Computed values

uncovered (111) face of rhodium, F atom (bonded to 3 Rh of the surface; one of 2 alike) of reacted F2 (split into 2 × F (on Rh)), adsorbed at a surface density of 1.01 × 10¹⁴ per cm² by r2SCAN on r2SCAN+rVV10 geometries (remark: other products may be lower) -> ground-state Bader charge of F -0.63 e, final-state partial charge on F from Bader analysis, including the charge of the core hole -0.05 e, screening electrons gained by the adsorbate with the core hole (Bader count, which overstates charge transfer) 0.43
wurtzite AlN (P63mc), N on Al's site, charge -1, spin 1/2, about Cs symmetry, nucleus: N with 1 N at 1.45 Å and 3 Al at 1.92 to 2.06 Å, 1.45 Å from the atom with the most spin, mean of 2 alike by HSE06 hybrid DFT -> a_iso(¹⁴N) 1.37 MHz, ¹⁴N dipolar HFCC A_dip (A∥ = A_iso + 2A_dip) 5.96 MHz, ¹⁴N quadrupole coupling constant e²qQ/h 4.54 MHz, asymmetry parameter of the electric-field-gradient (EFG) tensor 0.23, net spin within the atom's Voronoi cell 0.105 electrons, s-projected spin magnetization within the atom's PAW sphere 0.001 electrons
breaking of the silicon-silicon bond in Si(SiH3)F2-SiH3 (a molecular model of silicon) by the H2F3⁻ ion in water, 3 extra explicit H2O, [etchant] = 1 M, associative alternative to the lowest pathway found by PBE0-D3(BJ)/SMD//B3LYP-D4 (remark: this method missed its lab check; rough, as a constrained structure stands in for a saddle) -> ΔG‡ at 25 °C (maximum rise in G from the reactants or any prior minimum) 75.8 kJ mol⁻¹
NH2 adsorbed on Ru/Si-terminated CsCl-type RuSi(110), slab area 0.97 × 10⁻¹⁴ cm² per cell by rev-vdW-DF2 -> Φ(θ = 14.4 nm⁻²) 3.16 eV, mean Bader partial charge summed over each adsorbate, at 14.4 adsorbates per square nanometer -0.61 e
Mo (Im-3m), Ru_Mo at the unstable stacking fault along the 1/2[1-11] slip path on (110) by r2SCAN meta-GGA -> ruthenium Bader net charge at the nearest site to the fault plane -0.84 e, nearest-neighbour distance of Ru at the site closest to the fault plane 2.636 angstrom, net atomic charge of Ru from Bader analysis, far from the fault -0.86 e, Ru nearest-neighbour distance far from the fault plane 2.743 angstrom, V_rel (far from the fault) -1.9 Å^3
polar orthorhombic (Pca21) HfO2 with Sr on 6.25% of the cation sites and compensating vacancies on 3.12% of the O sites, coherently strained (111) film, +2% biaxial, disorder represented by one Hf30Sr2O62 quasirandom cell, single ferroelectric domain, 1-axis long, 3-axis parallel to the fluorite-referenced polarization by r2SCAN+rVV10 (remark: the polar phase is strongly distorted) -> frozen-ion piezoelectric constant e33 0.42 C m⁻², piezoelectric tensor component e33, internal-displacement contribution -1.47 C m⁻², clamped-ion C33 435 GPa
CuAu-ordered GaAlAs2, Sc(Al) center, alloy with an ordered atomic arrangement by HSE06 hybrid DFT -> stable dopant charge state q (the only one) 0.00 e
gas-phase dissociative electron attachment e⁻ + YCl2(NHMe) → YCl2 + NHMe⁻ by ωB97M-V//ωB97X-D3(BJ) (remark: not checked against measurements) -> 0 K thermochemical limit for the reaction 3.65 eV
amorphous SiO2 with 4.1 OH per nm², reaction O-[C3H9Si]* + HfI4 → O-HfI3* + [C3H9Si]I at a full inhibitor layer of (dimethylamino)trimethylsilane (bound by SiMe3(NMe2) + H* → SiC3H9* + C2H7N; 2.8 per nm²), less one molecule per cell,, 1.45 nm² cell, gas at 10 Pa by transition-state theory on r2SCAN+rVV10 (remark: not checked against measurements; an unconfirmed saddle; one patch of a glass that a learned potential made; the slab has a lower form; with estimated vibrations) -> common logarithm of the net per-site reaction rate in s⁻¹ at 150 °C, competition from other reactions ignored -19.6, common logarithm of the net per-site reaction rate in s⁻¹ at 250 °C, competition from other reactions ignored -16.1, common logarithm of the net per-site reaction rate in s⁻¹ at 350 °C, competition from other reactions ignored -13.7
AlMe2(OiPr) adsorbed on bare rutile TiO2(110), coverage 0.87 per nm², reacted: split into AlC4H10O (on O and Ti) and CH3 (on Ti), 1 Al-C bond opened by HSE06-D3//r2SCAN+rVV10 (remark: not checked against measurements; depends on the slab's thickness; counts from the monomer, though the vapour can be largely dimers; other products may be lower) -> reactive chemisorption energy, gas-phase reference (negative = exothermic) -3.36 eV
OH⁻-induced splitting of the Si–N bond of the water-solvated silicon nitride cluster SiF3-NHSi(OH)3, 3 additional explicit H₂O, etchant at 1 mol L⁻¹, associative reaction path by ωB97M-V/C-PCM//B3LYP-D4 (remark: this method missed its lab check) -> G(INT3, adduct) − G(separated reactants) at 25 °C -87.2 kJ mol⁻¹, fourth transition-state free energy with respect to infinitely separated reactants (silicon–nitrogen bond cleavage, 25 °C) -79.1 kJ mol⁻¹, product-complex free energy at 25 °C, referenced to the free reactants -116.3 kJ mol⁻¹
conversion of adsorbed Ru(CH3) and adsorbed oxygen into adsorbed Ru(CH2) and adsorbed OH on Ru(0001) by optB88-vdW//rev-vdW-DF2 (remark: this method puts whole depositions too far uphill) -> reaction energy relative to isolated adsorbed species, without coadsorbate interactions 0.72 eV
adsorbate-free Si(100) with buckled Si-Si dimers in a p(2×2) arrangement, C atom (bonded to O and W; C-O 1.14 Å, C-W 2.10 Å; one of 2 alike) of intact adsorbed W(CO)6, adsorbed at a surface density of 0.85 × 10¹⁴ per cm² by r2SCAN+rVV10 (remark: at best metastable, as a reacted form is lower) -> vertical position with respect to the top non-H surface atom prior to adsorption 3.8 angstrom
amorphous Al2O3/amorphous InGaZnO4 heterostructure, Zn atom (bonded to 4 O at 1.91 to 2.21 Å; 3.9 Å from the defect's centre; 1.8 Å into the amorphous InGaZnO4 from the interface) at an O vacancy with added 2 H (charge +4; 1.8 Å into the amorphous InGaZnO4 from the interface) in a stack by r2SCAN ΔSCF on HSE06 geometries (remark: atoms' shifts narrowly missed their lab check; one small model of the interface; includes a wider rearrangement of the stack; atoms move off their sites; the passivant doesn't stay bonded at the defect; the defect has rebonded away from its first site) -> Zn 2p BE shift vs. the same atom without the defect 0.86 eV
Ir (Fm-3m), freestanding 0.68-nm-thick (110)-oriented thin film, 5 atomic planes, ordered array of 9.5 Cl adatoms per nm² on the upper surface, at 300 K, current flow in the [1-10] direction by PBEsol on rescaled r2SCAN geometries (remark: not checked against measurements; functionals differ widely on its moments; the adsorbed atoms are so close that they probably repel and overlap) -> ballistic-limit G/W (chemical potential shift Δμ = -0.2 eV) 11.6 G₀/nm, ballistic-limit G/W (chemical potential shift Δμ = -0.1 eV) 12.9 G₀/nm, ballistic-limit G/W (chemical potential shift Δμ = +0.1 eV) 14.4 G₀/nm, ballistic-limit G/W (chemical potential shift Δμ = +0.2 eV) 12.7 G₀/nm
InF3 (01-12) surface, ligand transfer F* + SiHCl(CH3)2 → Cl* + SiHF(CH3)2, which hands Cl to a top In atom (originally bonded to 6 F), periodic surface cell, 1.17 nm² in area by transition-state theory on ωB97M-V//r2SCAN+rVV10 (remark: r2SCAN+rVV10 missed its lab check on barriers) -> log10 of the rate per empty site in s⁻¹ for gas-phase reactant at 1 Torr crossing the barrier at 150 °C 3.5, log10 of the rate per empty site in s⁻¹ for gas-phase reactant at 1 Torr crossing the barrier at 250 °C 3.1, log10 of the rate per empty site in s⁻¹ for gas-phase reactant at 1 Torr crossing the barrier at 350 °C 2.8, log10 of the rate constant (s⁻¹) from the adsorbed state at 150 °C 10.8, log10 of the rate constant (s⁻¹) from the adsorbed state at 250 °C 11.3, log10 of the rate constant (s⁻¹) from the adsorbed state at 350 °C 11.6